Computed values

With DFT-r2SCAN, we obtain for Ni substituting for Au in MnPd9Au2 in P4/mmm (1 in 8) a D(E) averaged from about 0.4 eV below to about 0.4 eV above E_F of 0.892 states/eV per atom, a spin polarization P close to the Fermi level of -19.97 %, a total spin magnetic moment of the cell of 27.38 μB and a maximum local spin moment of 4.268 μB. Calculations on triclinic Y₂CuS₂Te₂O₁₄ in P-1 with DFT-r2SCAN yield a maximum local spin moment of 0.676 μB. With DFT-PBEsol, we obtain for a (10-10)-oriented surface of hexagonal zirconium platinum silicide (ZrPtSi) in P-62m (15.1 Å thick) a vacuum work function of 4.6 eV. With B1WC, we obtain for Mg2Cd4S4TeSe in Cm a calculated E_g of 1.3 eV. Calculations on a Cr-on-Ge substitution in hexagonal nickel germanide (Ni₂Ge) in P6₃/mmc (1 in every 12 substituted) with DFT-r2SCAN yield a lattice parameter a of 3.989 angstrom, a lattice parameter c of 5.020 angstrom, a mean dopant–neighbour distance over the 11 closest atoms of 2.541 angstrom and a volume change per atom of 0.175 %. Calculations on rhombohedral Ta-Mo compound TaMo₆ in R-3 with PET-OMat-S (machine-learned potential) (remark: without LO-TO splitting) yield a highest phonon wavenumber at q = 0 (without LO–TO splitting) of 237 1/cm. With DFT-PBEsol, we obtain for S substituting for O in Zr9Mo4O3 in P63/mmc (1 in 6) a D(E) averaged from about 0.4 eV below to about 0.4 eV above E_F of 0.706 states/eV per atom. With DFT-PBEsol, we obtain for rhombohedral Sc-Pd-Ni compound Sc₄PdNi₃ in R-3m a formation energy per atom of -0.6 eV/atom. Calculations on the (0001) surface of NbMo3 in R-3m (4.6 Å film) with optB88-vdW yield a D(E) averaged from about 0.2 eV below to about 0.2 eV above E_F of 1.216 states/eV per atom. With HSE12, we obtain for tetragonal strontium niobium oxide (Sr₄Nb₃O₁₀) in I4/mmm a D(E) averaged from about 0.4 eV below to about 0.4 eV above E_F of 0.174 states/eV per atom. Calculations on monoclinic PtTeSe₄ in C2/m with OFR2 yield a D(E) averaged from about 0.2 eV below to about 0.2 eV above E_F of 0.378 states/eV per atom. Calculations on the (0001) hexagonal Nb-Ni compound NbNi₃ surface in P6₃/mmc (6.4 Å thick) with DFT-r2SCAN yield a vacuum work function of 4.9 eV. With DFT-r2SCAN, we obtain for the (110) monoclinic Bi₃Te₂Se₂ surface in C2/m (12.5 Å thick) a D(E) averaged from about 0.2 eV below to about 0.2 eV above E_F of 0.311 states/eV per atom. With vdW-DF-C09, we obtain for the (101) surface of CaLaCo4P4 in P4/mmm (3.5 Å film) a vacuum work function of 4.4 eV. With SCAN+rVV10, we obtain for the (101) surface of Ti2Ge in I4/mcm (3.9 Å film) (remark: doubtful: it includes the strain energy of another functional's geometry) a surface formation energy of 2.2 J/m². Calculations on monoclinic Ag₂Te₂Se in C2/m with DFT-PBEsol yield an atomic volume of 25 Å³ per atom. With MACE-MPA-0 (machine-learned potential), we obtain for Cd substituting for Zn (12-fold site) in BaZn6Si2 in P4/mmm (1 in 24) (remark: doubtful: it relaxed to a cell whose proportions differ from the given one's by over 8%) a ΔE_sub of 0.0 eV. With r2SCANh, we obtain for a neutral missing O atom in orthorhombic radium palladium oxide (RaPdO₂) in Cmcm (supercell size: 32 atoms) (remark: doubtful) a calculated widest DOS gap near the Fermi level E_F of 1.103 eV. Calculations on a two-dimensional structure of monoclinic Ga₄Se₃S in C2/m (3-layer slab) with HISS+SOC (remark: doubtful) yield an effective mass of electrons of 0.39 m_0. With DFT-r2SCAN, we obtain for the (001) monoclinic Ni-Au-Zn compound NiAu₂Zn₂ surface in C2/m (5.3 Å thick) a vacuum work function of 4.5 eV. Calculations on a (10-10)-oriented surface of hexagonal tungsten cobalt germanide (WCoGe) in P-62m (5.2 Å thick) with DFT-PBEsol yield a surface formation energy of 2.7 J/m². With HSEsol, we obtain for a neutral missing H atom in a sheet of LiH₂N (supercell size: 48 atoms) a calculated energy gap between occupied and unoccupied states of 2.453 eV and a total spin magnetic moment of the cell of 1 μB. With HISS+SOC, we obtain for the (010) orthorhombic Pb₂CdSeTe₂ surface in Imm2 (9.3 Å thick) a calculated E_g of 0.8 eV. With r2SCAN+SOC, we obtain for orthorhombic Pd-Au-Ag compound Pd₅Au₂Ag in Pbam a D(E) averaged from about 0.4 eV below to about 0.4 eV above E_F of 1.011 states/eV per atom.